Calculated properties

| compound | symmetry | system | method | remark | result |
|---|---|---|---|---|---|
| CZTS (Cu2ZnSnS4) | #82 | (001) in-plane biaxial strain of +3% | DFT-r2SCAN | - | energy relative to the unstrained cell 8.714 meV/atom; mean in-plane stress, positive in tension 2.355 GPa |
| AgBiIn | #44 | +2% uniaxial deformation along [010] | DFT-r2SCAN | doubtful | energy relative to the unstrained cell 0.724 meV/atom |
| lithium aluminum disulfide (LiAlS2) | #156 | +3% biaxial strain parallel to (0001), zero out-of-plane strain | PET-OMat-S (machine-learned potential) | - | energy relative to the unstrained cell 12.94 meV/atom; mean in-plane stress, positive in tension 3.268 GPa |
| L10 AgAu | #123 | uniaxially strained by +3% along [100], zero transverse strain | MACE-MPA-0 (machine-learned potential) | - | energy relative to the unstrained cell 6.333 meV/atom; uniaxial stress, positive in tension 3.513 GPa |
| TbYAl4 | P6/mmm | -2.4% biaxial strain in the (11-20) plane | MACE-MPA-0 (machine-learned potential) | - | energy relative to the unstrained cell 13.41 meV/atom; mean in-plane stress, positive in tension -4.573 GPa |
| NbW6 | Fmmm | -1% uniaxial strain along [001] | PET-OMat-S (machine-learned potential) | - | energy relative to the unstrained cell 1.644 meV/atom; uniaxial stress, positive in tension -3.147 GPa |
| ordered AlP0.5Sb0.5 | #160 | under +3.6% shear between [1-100] and [11-20] | SevenNet-l3i5+D3(BJ) (machine-learned potential) | - | energy relative to the unstrained cell 2.910 meV/atom; shear stress 1.062 GPa |
| B2AsSb | R3m | -2% uniaxial strain along [0001] | optB88-vdW | - | energy relative to the unstrained cell 5.485 meV/atom; uniaxial stress, positive in tension -5.405 GPa |
| rock-salt tantalum carbide | #225 | +1.5% uniaxial deformation along [111] | PET-OMAD-S (machine-learned potential) | - | energy relative to the unstrained cell 2.040 meV/atom; uniaxial stress, positive in tension 4.163 GPa |
| CaMgCd2Cl8 | P2/m | +1.12% shear strain between [010] and [100] | optB88-vdW | - | energy relative to the unstrained cell 0.162 meV/atom; shear stress 0.185 GPa |
| As3In7NP3 | #44 | (001) in-plane biaxial strain of +1.5% | SevenNet-l3i5+D3(BJ) (machine-learned potential) | - | energy relative to the unstrained cell 2.947 meV/atom; mean in-plane stress, positive in tension 1.255 GPa |
| HfO8TiZr2 | #121 | (001) in-plane biaxial strain of +1.5% | PET-OMat-S (machine-learned potential) | - | energy relative to the unstrained cell 7.250 meV/atom; mean in-plane stress, positive in tension 6.772 GPa |
| GeSi3 | R3m | +0.75% biaxial strain in the (0001) plane | DFT (LDA) | - | energy relative to the unstrained cell 1.516 meV/atom; mean in-plane stress, positive in tension 1.595 GPa |
| Pb4Se5Sn | #139 | (001) in-plane biaxial strain of +1.6% | GFN1-xTB (tight binding) | - | energy relative to the unstrained cell 11.37 meV/atom; mean in-plane stress, positive in tension 4.328 GPa |
| ordered Ga0.5Al0.5N | #8 | (100) in-plane biaxial strain of -1% | DFT-PBEsol | - | energy relative to the unstrained cell 2.642 meV/atom; mean in-plane stress, positive in tension -3.796 GPa |
| As2CoNa2Ni | #115 | (110) in-plane biaxial strain of -0.75% | PET-OMat-S (machine-learned potential) | - | energy relative to the unstrained cell 0.456 meV/atom; mean in-plane stress, positive in tension -0.557 GPa |
| LaRu3Si2 | P6/mmm | -0.8% biaxial strain in the (0001) plane | MACE-MPA-0 (machine-learned potential) | - | energy relative to the unstrained cell 1.023 meV/atom; mean in-plane stress, positive in tension -1.190 GPa |
| BaHf2O6Sr | #123 | +1% uniaxial deformation along [110] | DFT-PBE | - | energy relative to the unstrained cell 1.001 meV/atom; uniaxial stress, positive in tension 2.313 GPa |
| MoSSe | - | sheet, in-plane strain: -1%, biaxial | DFT-PBEsol | - | energy relative to the unstrained cell 3.238 meV/atom; mean in-plane stress, positive in tension -1.656 N/m |
| GaInO6Sc2 | #146 | -1.2% uniaxial deformation along [11-20] | DFT-PBEsol | - | energy relative to the unstrained cell 1.155 meV/atom; uniaxial stress, positive in tension -2.506 GPa |
| antifluorite beryllium carbide | - | +2.4% biaxial strain parallel to (110), zero out-of-plane strain | SevenNet-l3i5 (machine-learned potential) | - | energy relative to the unstrained cell 15.02 meV/atom; mean in-plane stress, positive in tension 13.90 GPa |
| Ge2MgO6Zn | #146 | -2.4% uniaxial deformation along [11-20] | rigid-ion Morse (force field) | - | energy relative to the unstrained cell 5.416 meV/atom; uniaxial stress, positive in tension -7.345 GPa |
| Ge5Pb | #12 | -1.5% uniaxial deformation along [100] | WC | doubtful | energy relative to the unstrained cell 1.493 meV/atom |
| ordered Sn0.2Si0.8C | #119 | (100) in-plane biaxial strain of +3% | DFT-PBEsol | - | energy relative to the unstrained cell 29.55 meV/atom; mean in-plane stress, positive in tension 13.41 GPa |
| hcp Cu | P63/mmc | -2.4% biaxial strain in the (11-20) plane | GFN1-xTB (tight binding) | - | energy relative to the unstrained cell 4.061 meV/atom; mean in-plane stress, positive in tension -2.104 GPa |
| rutile tin dioxide | - | under +0.75% shear between [100] and [001] | DFT-PBE | - | energy relative to the unstrained cell 0.190 meV/atom; shear stress 0.636 GPa |
| ordered SnS1.5Se0.5 | #8 | +2.4% biaxial strain parallel to (100), zero out-of-plane strain | PBE+D3(BJ) | - | energy relative to the unstrained cell 11.65 meV/atom; mean in-plane stress, positive in tension 3.211 GPa |
| CGe3Si3Sn | #8 | (100) in-plane biaxial strain of +1% | PET-OMat-S (machine-learned potential) | - | energy relative to the unstrained cell 2.316 meV/atom; mean in-plane stress, positive in tension 1.802 GPa |
| trigonal selenium | - | +3.6% biaxial strain parallel to (11-20), zero out-of-plane strain | PBE+D3(BJ) | - | energy relative to the unstrained cell 16.33 meV/atom; mean in-plane stress, positive in tension 2.801 GPa |
| Ta3NbN4 | C2 | +3.38% shear strain between [010] and [100] | SevenNet-0 (machine-learned potential) | - | energy relative to the unstrained cell 5.288 meV/atom; shear stress 4.519 GPa |
| Ga2In2SSe3 | #156 | +2% biaxial strain parallel to (0001), zero out-of-plane strain | PET-MAD-S 1.6+D3(BJ) (machine-learned potential) | - | energy relative to the unstrained cell 6.696 meV/atom; mean in-plane stress, positive in tension 1.967 GPa |
| NiPdPt2Si4 | #6 | under +2.4% shear between [100] and [010] | PET-OMat-S (machine-learned potential) | - | energy relative to the unstrained cell 1.549 meV/atom; shear stress 1.441 GPa |